amorphous InGaZnO4 of low density (5.53 g/cm³), O atom (neighbours Ga at 1.83 Å (which has 4 O), Zn at 1.91 Å (4 O), Zn at 1.97 Å (4 O); 2.53 Å from the defect) at an O vacancy (charge 0; the missing O was bonded to 2 In and 2 Zn; nearest metals In at 1.6 Å, In at 1.9 Å, Zn at 2.4 Å, Zn at 3.1 Å and Ga at 3.6 Å)
functional: r²SCAN
remark: such values missed their lab check; a learned potential made the glass
quadrupole coupling C_Q of ¹⁷O: 4.70 MHz
field-gradient asymmetry η: 0.22